Computed values

protonolysis reaction SiH(CH3)3(g) + PH3(g) → CH3SiH(CH3)PH2(g) + CH4(g) | PBE0-D3(BJ)//ωB97X-D3(BJ) (remark: the same calculation in ωB97M-V missed its lab check on activation energies) | activation enthalpy at 298 K (from separated reactants, singlet path) 252.5 kJ/mol
isolated W adatom on Ta(110) with 25% Sb in the top layer | RPBE (remark: not checked against measurements; a lower route may have been missed; the adatom is metastable, as it's lower once it enters or rearranges the surface; it may sink or react before it hops; the adatom is partly embedded, or the surface buckles under it; the added element's arrangement is assumed) | hopping diffusion barrier in the easiest direction 1.289 eV